First-principles data

[BEEF-vdW on rev-vdW-DF2 geometries] bare wurtzite ZnO(10-10), ordered monolayer of the sulfonic acid C8H18O3S (R-SO3H → RSO3* + H*, R = octyl, H* on a surface anion) (remark: this kind of calculation missed its lab check): grafting density giving the lowest per-molecule energy (of 2.39, 2.98 and 3.98) = 2.98 molecules/nm²
[optB88-vdW on rev-vdW-DF2 geometries] pristine m-ZrO₂(001), ordered monolayer of the phosphonic acid C6H7O3P (R-PO(OH)2 → RPO3H* + H*, R = phenyl, H* on a surface anion) (remark: this kind of calculation missed its lab check; at one density or more, includes a rearrangement of the surface; at one density or more, protons moved, so the layer isn't quite the equation's product): surface density that minimises the energy per molecule, of the two values 2.48 and 3.73 = 2.48 molecules/nm²
[r2SCAN+rVV10 on rev-vdW-DF2 geometries] uncoated rutile-phase GeO₂(110), ordered monolayer of the alcohol C4H10O (R-OH → RO* + H*, R = butyl, H* on a surface anion) (remark: this kind of calculation missed its lab check; sensitive to the slab's thickness; at one density or more, protons moved, so the layer isn't quite the equation's product): grafting density giving the lowest per-molecule energy (of 2.8, 3.74 and 4.2) = 2.80 molecules/nm²
[r2SCAN+rVV10 on rev-vdW-DF2 geometries] bare hexagonal La₂O₃(0001), ordered monolayer of the phosphonic acid C18H39O3P (R-PO(OH)2 → RPO3H* + H*, R = octadecyl, H* on a surface anion) (remark: this kind of calculation missed its lab check; at one density or more, protons moved, so the layer isn't quite the equation's product; at one density or more, includes a rearrangement of the surface): grafting density giving the lowest per-molecule energy (of 2.99, 3.74 and 4.99) = 2.99 molecules/nm²
[BEEF-vdW on rev-vdW-DF2 geometries] bare (0001)-oriented rhenium surface, ordered monolayer of the amine C8H19N (R-NH2 → RNH2*, R = octyl) (remark: this kind of calculation missed its lab check): grafting density giving the lowest per-molecule energy (of 3.81, 4.36 and 5.08) = 3.81 molecules/nm²
[r2SCAN+rVV10 on rev-vdW-DF2 geometries] uncoated rutile-phase SnO₂(110), ordered monolayer of the phosphonic acid C4H11O3P (R-PO(OH)2 → RPO3H* + H*, R = butyl, H* on a surface anion) (remark: this kind of calculation missed its lab check; sensitive to the slab's thickness; at one density or more, not every molecule is bonded to the surface; at one density or more, protons moved, so the layer isn't quite the equation's product; at one density or more, a proton has passed between the heads, so the equation gives their average form): grafting density giving the lowest per-molecule energy (of 2.33, 3.11 and 4.66) = 2.33 molecules/nm²
[BEEF-vdW on rev-vdW-DF2 geometries] bare (111)-oriented aluminum surface, ordered monolayer of the alkyne C8H6 (R-C≡CH → RCC* + ½ H2, R = phenyl) (remark: this kind of calculation missed its lab check): grafting density giving the lowest per-molecule energy (of 3.63, 4.15 and 4.84) = 4.84 molecules/nm²
[r2SCAN+rVV10 on rev-vdW-DF2 geometries] clean AlN(10-10), ordered monolayer of the phosphonic acid C11H23O3P (R-PO(OH)2 → RPO3H* + H*, R = undec-10-enyl, H* on a surface anion) (remark: this kind of calculation missed its lab check; at one density or more, protons moved, so the layer isn't quite the equation's product; at one density or more, the molecules pull a cation off the surface, and may etch it): grafting density giving the lowest per-molecule energy (of 2.59, 3.24 and 4.32) = 3.24 molecules/nm²